{"compound": "the gas-phase dissociation CF3CHFCHF2 → CF3CHFCHF + F", "system": "parent molecule: 1,1,1,2,3,3-hexafluoropropane", "method": "PBE0-D3(BJ)//ωB97X-D3(BJ)", "remark": "not checked against measurements", "bond dissociation energy at 0 K [eV]": 4.82}
{"compound": "homolytic cleavage of the W–S bond in gaseous WS", "method": "B2GP-PLYP-D3(BJ)//ωB97X-D3(BJ)", "remark": "not checked against measurements; includes a large, rough spin-orbit shift; a ground state's spin is unsure; spin-contaminated", "bond dissociation energy at 0 K [eV]": 5.36}
{"compound": "gas-phase dissociation AlEtCl → AlEt + Cl", "method": "ωB97M-V//ωB97X-D3(BJ)", "remark": "not checked against measurements", "bond dissociation energy at 0 K [eV]": 3.57}
{"compound": "the gas-phase dissociation BH2(OEt) → BH2 + OEt", "method": "PBE0-D3(BJ)//ωB97X-D3(BJ)", "remark": "not checked against measurements; a structure keeps a stray imaginary mode", "bond dissociation energy at 0 K [eV]": 5.77}
{"compound": "the gas-phase dissociation Ta(OEt)4 → Ta(OEt)3 + OEt", "method": "r2SCAN-D4//ωB97X-D3(BJ)", "remark": "not checked against measurements; a structure keeps a stray imaginary mode", "bond dissociation energy at 0 K [eV]": 3.90}
{"compound": "SiCl2(NiPr2) + Cl channel of gas-phase SiCl3(NiPr2) dissociation", "method": "r2SCAN-D4//ωB97X-D3(BJ)", "remark": "not checked against measurements", "bond dissociation energy at 0 K [eV]": 4.61}
{"compound": "SiHClI + F channel of gas-phase SiHFClI dissociation", "method": "PBE0-D3(BJ)//ωB97X-D3(BJ)", "remark": "not checked against measurements", "bond dissociation energy at 0 K [eV]": 6.20}
{"compound": "SiClI + Cl channel of gas-phase SiCl2I dissociation", "method": "PBE0-D3(BJ)//ωB97X-D3(BJ)", "remark": "not checked against measurements", "bond dissociation energy at 0 K [eV]": 3.05}